DFT results

monoclinic Zn₄AsPN₆ (space group Cm), biaxially strained by -1% in the (010) plane / PBEsol+D3(BJ) / strain energy Es 2.225 meV per atom / mean in-plane stress (negative in compression) -3.374 GPa
cubic MgPtRhIn (space group F4̄3m) / LDA / mean density of states in a window of roughly ±0.2 eV centred on EF 0.526 states/eV per atom / ⟨vF⟩ 4.756 10⁵ m/s
rock salt magnesium oxide / DD-r²SCANH / computed band gap 8.6 eV; vs experiment: band gap = 7.83 eV
ZnAl2SeTe3 (space group P1), -0.75% uniaxial strain along [001] / vdW-DF-C09 / strain energy Es 0.253 meV per atom / stress along the uniaxial loading direction (positive for tension) -0.383 GPa
MnCo3Ga4 (space group P4/mmm), +3% uniaxial strain along [001], other dimensions held / r²SCAN / total magnetic moment per atom 0.6 Bohr magnetons per atom
trigonal In₃AlPAs₃ (space group P3m1) / GGA-PBEsol / formation energy -0.2 eV per atom
tetragonal Mg₃ZnO₄ (space group P4/mmm), -4.5% uniaxial deformation along [100] / LDA / strain energy Es 19.96 meV per atom / stress along the uniaxial loading direction (positive for tension) -15.77 GPa
L11 PtCu (space group R-3m) / GGA-PBEsol / resistivity ρ at 300 K 3 μΩ·cm
SrLi2O2 (space group I41/amd) / GGA-PBEsol / computed min. direct gap 3.221 eV
monoclinic InAl₂P₂As (space group Cm) / r²SCAN / directionally averaged hole effective mass (harmonic mean) 0.305 m₀
monoclinic NaICl₂ (space group C2/c), biaxially strained by -1% in the (001) plane / HSE / lowest zone-center optical phonon frequency (negative if imaginary) 31.34 cm^-1
rhombohedral CaAl₂Sb₂ (space group R3̄m), constrained to the CaAl₂As₂ lattice / vdW-DF3-opt2 / mean density of states in a window of roughly ±0.2 eV centred on EF 0.054 states/eV per atom
tetragonal ScPdAg (space group I4mm), constrained to the ScAuAg lattice / BEEF-vdW / computed band gap 0.0 eV
MoPd3 (space group P63/mmc) / HSE12s / B0 230 GPa
monoclinic CaMgAg₂ (space group C2/m) / SG4 / mean density of states in a window of roughly ±0.4 eV centred on EF 0.478 states/eV per atom
trigonal BaZrV₂O₈ (space group P3̄m1) / GGA-PBEsol / computed min. direct gap 2.985 eV
orthorhombic Sr₂ZnO₃ (space group Immm) / evGW0@r²SCAN / computed band gap 4.1 eV
Rh2O3(II)-type gallium(III) oxide, biaxially strained by -1% in the (100) plane / r²SCAN / strain energy Es 2.043 meV per atom / mean in-plane stress (negative in compression) -3.503 GPa
rhombohedral Ti₂AlC (space group R3̄m), biaxially strained by -0.5% in the (112̄0) plane / GGA-PBEsol (remark: without LO-TO splitting) / highest-frequency Γ mode without LO–TO splitting 674 cm^-1
tetragonal CsRbCd₂P₂ (space group P4mm), biaxially strained by +1.6% in the (001) plane / LDA / V/N 27 A^3/atom
trigonal YTlSnI₆ (space group P312) / LDA / V/N 41 A^3/atom
rhombohedral Mg₂AuCu₃ (space group R3̄m) / SevenNet-0 (machine-learned potential) / elastic stiffness c44 27.87 GPa / polycrystalline Poisson's ratio ν (Hill average) 0.359 / polycrystalline longitudinal sound velocity 4.286 km s⁻¹ / polycrystalline shear wave velocity 2.009 km s⁻¹ / Debye temperature ΘD from the average sound velocity 269.2 K
cubic aluminum niobate (AlNbO₄) (space group F4̄3m) / GGA-PBEsol / conduction-band effective mass 2.30 m₀
orthorhombic Sr₂Ni₄SiGe₃ (space group Amm2) / MACE-MPA-0 (machine-learned potential) / B0 60 GPa